- OH-terminated amorphous HfO2 (6.7 OH nm⁻²), B atom (bonded to 3 C, and to O of the surface) of intact adsorbed BMe3, θ = 0.84 nm⁻²: r²SCAN ΔSCF on r²SCAN+rVV10 geometries (remark: its lab check passed, but had no case like this; one small patch, and a learned potential made the glass) B 1s binding energy (referenced to the vacuum level of the adsorbate-free surface, calibrated to one measured line) 192.92 eV